First-principles data

| crystal | system | functional | remark | d_min(Ru–Si), adsorbate Ru to surface Si [Å] | minimum Ru-Ru bond length between adsorbate and surface [Å] | d_min(Cl–Ru), adsorbate Cl to surface Ru [Å] | maximum Ru-Cl bond length within the adsorbate [Å] |
|---|---|---|---|---|---|---|---|
| RuCl4 adsorbate on RuSi(110) in the CsCl structure, terminated by both Ru and Si, carrying 12.3 preadsorbed H per nm² | 0.97 nm² of surface per periodic cell | rev-vdW-DF2 | the surface itself rearranges; the layer rearranges into a higher form than its reference, and a lower one may exist | 2.30 | 2.90 | 2.51 | 2.37 |